Computed values

Crystal; System; Method; Remark; Reaction Gibbs energy Δ_rG at 100 °C and 1 bar [kJ mol⁻¹]; Reaction Gibbs energy Δ_rG at 200 °C and 1 bar [kJ mol⁻¹]; Reaction Gibbs energy Δ_rG at 300 °C and 1 bar [kJ mol⁻¹]; Reaction Gibbs energy Δ_rG at 400 °C and 1 bar [kJ mol⁻¹]
the gas-phase reaction Hf(CH3O)3Cp + Si(OH)2(OSiH3)2 → Hf(OSi(OH)(OSiH3)2)(CH3O)2Cp + CH3OH; "second reactant: a molecular model of a geminal silanol; surface modeled: silica"; ωB97M-V//ωB97X-D3(BJ); not checked against measurements; -19.8; -15.1; -10.3; -5.5
gas-phase reaction HCl + Si(OCH3)(OSiH3)3 → CH3OH + SiCl(OSiH3)3; "second reactant: a molecular model of a methoxy group; surface modeled: silica"; ωB97M-V//ωB97X-D3(BJ); not checked against measurements; 13.8; 12.2; 10.6; 9.0